Simulation summary

Compound  Symmetry  Case  Theory  Remark  Result
Zr_i in amorphous HfO₂  -  q = +4, cell-to-cell mean  r2SCAN  a learned potential made the glass  Zr Bader charge, initial configuration of migration 2.66 e; initial-state total magnetic moment for migration 0.0 Bohr magnetons; distance from Zr to its nearest atom at the start of migration 2.01 angstrom; strain energy of the glass in the initial state of migration 8.00 eV
ZrO₂(1̄11) (monoclinic, hydroxylated, bridging OH at 4.5 nm⁻²)  -  surface Zr atom (bonded to 6 O, and to Cl of the adsorbate; 1.7 Å below the adsorbate-free surface's top heavy atom) beside reacted HfCp2Cl2 (split into C10H10ClHf (on O) and Cl (on Zr)), θ = 0.75 nm⁻²  r2SCAN on r2SCAN+rVV10 geometries  other products may be lower  Q_Bader of Zr (ground state) 2.62 e; net Bader charge of the core-ionized zirconium atom, core-hole charge included 2.65 e
Pd2Si  P-62m  Zr on Pd's site, the lowest of the inequivalent sites  r2SCAN  -  Zr Bader charge 1.72 e; atomic magnetic moment of zirconium 0 Bohr magnetons; defect relaxation volume 7.4 Å^3; shortest Zr-Pd interatomic distance 2.80 angstrom; shortest Zr-Si interatomic distance 2.82 angstrom
hydroxylated monoclinic HfO₂ (1̄11) facet with 2.3 terminal OH and 2.3 μ-OH groups per nm²  -  Zr atom (in C7H11NZr; bonded to N and 5 C, and to 4 O of the surface) of the adsorbed product of the step O-H* + O-Zr(C5H5)(NMe2)2* → (O)2Zr(C5H5)(NMe2)* + HNMe2 (earlier: ZrCp(NMe2)3 binds at O-H and loses NMe2 as HNMe2), θ = 0.76 nm⁻²  r2SCAN on r2SCAN+rVV10 geometries  the product may have lower forms  Q_Bader of Zr (ground state) 2.41 e; net Bader charge of the core-ionized zirconium atom, core-hole charge included 2.34 e; adsorbate's uptake of Bader electrons in response to core ionisation (overstates the charge transfer) 0.51
Ru-site Zr in amorphous Ru₅₀Ti₅₀  -  mean value over the sites sampled  r2SCAN  a learned potential made the glass  q_Bader(Zr) 0.89 e; volume of the Bader basin of Zr 15.7 Å^3; on-site magnetic moment of Zr 0 Bohr magnetons; separation of the zirconium atom from its closest neighbor 2.56 angstrom
W(001)/o-Hf₀.₅Zr₀.₅O₂/W(001) capacitor with an excess of 6.0 O/nm²  -  Zr atom (bonded to 6 O at 2.03 to 2.24 Å; 3.5 Å from the defect's centre; 3.2 Å into the orthorhombic Hf0.5Zr0.5O2 from the electrode's outer plane that the polarization points towards) at N on O's site (in the electrode's outer plane that the polarization points towards) in a stack  r2SCAN  one small model of the interface; the stack has a lower, rebuilt form; includes a wider rearrangement of the stack; atoms move off their sites  topological (Bader) charge of Zr in the ground state 2.61 e; number of screening electrons drawn onto the core-hole atom in states within roughly 1 eV of the Fermi energy 0.81
cubic Sc2O3  Ia-3  N on O's site next to Zr on Sc's site, charge 0, on the Sc site with 6 O at 2.08 to 2.16 Å, atom: Zr with 1 N at 2.02 Å and 5 O at 2.09 to 2.19 Å, part of the defect  r2SCAN  -  QTAIM atomic charge of Zr in the ground state 2.51 e
Zr on Ru's site in amorphous Ru37Ta37N26  -  mean over sites  r2SCAN  a learned potential made the glass  q_Bader(Zr) 1.48 e; volume of the Bader basin of Zr 12.9 Å^3; on-site magnetic moment of Zr 0 Bohr magnetons; separation of the zirconium atom from its closest neighbor 2.42 angstrom
iridium dioxide  P4₂/mnm, No. 136  vacancy-mediated Zr diffusion, Ir-site substitutional–vacancy pair, vacancy also on the Ir site  r2SCAN  a structure wasn't relaxed in its final electronic state  Bader charge of Zr in the lowest-energy configuration 2.65 e; magnetic moment of Zr in the lowest-energy state 0 Bohr magnetons; relaxation volume in the lowest-energy state 0.3 Å^3; shortest Zr-O distance in the lowest-energy state 1.94 angstrom